Calculated properties

compound & space group & system & theory & remark & result \\
\hline
ZrRuN₂ & #166 & at 10 GPa & DFT-PBE & - & V/N 10 Å3/atom \\
scandium orthoaluminate & #161 & - & B3LYP & - & calculated band gap 6.8 eV \\
triclinic nickel(II) metavanadate & - & - & DFT-r2SCAN & doubtful: it includes the strain energy of another functional's geometry & ΔHf -2.2 eV per atom \\
InAlO₃ & #167 & - & revPBE & - & effective mass of electrons 0.26 m_e \\